r2SCAN predicts that Ba2PtBi2 (Imm2, orthorhombic) has a calculated band gap of 0.00 eV.
DD-r²SCANH with spin-orbit coupling predicts that Tl3TaO4 (P63/m, hexagonal) has a calculated band gap of 3.02 eV.
r²SCAN+rVV10 predicts that TiNb2Cd (P4mm) has a calculated band gap of 0.00 eV.
DD-r²SCANH with spin-orbit coupling gives NaCl-type strontia a calculated band gap of 6.11 eV. Experimentally, it has a band gap of 5.8 eV.